## Ni(tmeda)Cl2* + AlH2* → Ni(tmeda)Cl* + AlH2Cl* over Al-terminated NiAl(100), tmeda: tetramethylethylenediamine
rev-vdW-DF2 results
remark: the barrier may be too low, as DFT didn't follow the whole path; the barrier may be far too high, as the path may not begin at the reactant's lowest pose
Ni-Cl bond length in the transition state (breaking bond): 3.60 angstrom
length of the forming Cl-Al bond in the transition state: 3.19 angstrom
transition-state imaginary-mode wavenumber with immobile slab atoms, sign dropped: 28 cm⁻¹
transition-state net Bader charge of the adsorbate: -2.82 e
ΔZPE‡ (forward): -0.05 eV